Calculated properties

| compound | space group | functional | remark | formation energy per atom [eV/atom] | experiment |
|---|---|---|---|---|---|
| La4Au3Pb | Pmm2 | PBEsol | - | -0.7 | - |
| tetragonal HfZr$_{2}$NbO$_{8}$ (hafnium zirconium niobium oxide) | I4/mmm | PBEsol | - | -3.2 | - |
| Cu7Au2 | P-31m | vdW-DF-cx | doubtful: it includes the strain energy of another functional's geometry | 0.0 | - |
| trigonal CsInCdCl$_{6}$ (cesium indium cadmium chloride) | P312 | PET-OMAD-S (machine-learned potential) | - | -1.4 | - |
| tetragonal NbRu$_{2}$Ni intermetallic | P4/mmm | SevenNet-0 (machine-learned potential) | - | -0.1 | - |
| MgZrO3 | P4mm | r2SCAN+rVV10 | - | -3.1 | - |
| hexagonal VMoN$_{2}$ (vanadium molybdenum nitride) | P$\bar{6}$m2 | r2SCAN+D3(BJ) | - | -1.0 | - |
| FePdS2 | P-6m2 | PBEsol | - | -0.3 | - |
| triclinic C$_{18}$H$_{10}$Cl$_{2}$O$_{2}$Te$_{2}$ | P$\bar{1}$ | r2SCAN+D3(BJ)-ATM | - | -0.1 | - |
| trigonal NbMoN$_{2}$ (niobium molybdenum nitride) | P$\bar{3}$m1 | r2SCAN | - | -0.9 | - |
| pyrite-type palladium difluoride | - | vdW-DF-cx | doubtful: it includes the strain energy of another functional's geometry | -1.0 | formation enthalpy = -495 kJ/mol (cubic (fluorite-type)) |
| trigonal KMgBiI$_{6}$ (potassium magnesium bismuth iodide) | P312 | optB88-vdW | - | -1.4 | - |
| monoclinic RhAu$_{5}$ intermetallic | C2/m | PBEsol | - | 0.1 | - |
| trigonal HfZrSbAs | P$\bar{3}$m1 | AM05 | doubtful: it includes the strain energy of another functional's geometry | -0.9 | - |
| monoclinic NbWMoSe$_{6}$ (niobium tungsten molybdenum selenide) | Cm | optB88-vdW | doubtful: it includes the strain energy of another functional's geometry | -0.7 | - |
| LuSbO4 | I41/amd | r2SCAN | - | -2.4 | - |
| GaAl3BAs5 | R3m | HSE06 | doubtful: it includes the strain energy of another functional's geometry | -0.4 | - |
| Zn2PbSe4 | I-42m | MS1 | - | -0.4 | - |
| trigonal Sn$_{4}$ZrS$_{10}$ (tin zirconium sulfide) | P$\bar{3}$m1 | rev-vdW-DF2 | - | -0.8 | - |
| S1 Se1 Sn4 Te2 | C2/m, monoclinic | WC | doubtful: it includes the strain energy of another functional's geometry | -0.4 | - |
| Cd4S3Te | Pm | r2SCAN | - | -0.7 | - |
| cubic ScCu$_{2}$Zn intermetallic | Pm$\bar{3}$m | PBEsol | - | -0.2 | - |
| monoclinic La$_{4}$CoPdSn$_{8}$ intermetallic | Cm | r2SCAN | - | -0.7 | - |
| monoclinic SrMg$_{5}$Sn$_{2}$O (strontium magnesium tin oxide) | Cm | MACE-MPA-0 (machine-learned potential) | - | -0.7 | - |